{"compound": "ReGaSi", "space_group": "P4/nmm", "method": "DFT-HSE06", "calculated band gap [eV]": 0.71}